Calculated properties

With rev-vdW-DF2 on r2SCAN+rVV10 geometries, we obtain for one Rh atom on free-standing monolayer 1H-MoTe2 with one Mo vacancy (remark: not checked against measurements; leaving the opening costs more) a permeation barrier across the sheet, referenced to the lowest-energy site of 4.07 eV.

Calculations on one Ti adatom on freestanding perfect 1H-WSe2 monolayer with the in-plane lattice expanded by 6% biaxially with RPBE on r2SCAN+rVV10 geometries (remark: not checked against measurements; may not be converged; the highest hop lies on one face, not in the crossing; assumes that the spin changes freely) yield a permeation barrier across the sheet, referenced to the lowest-energy site of 2.83 eV.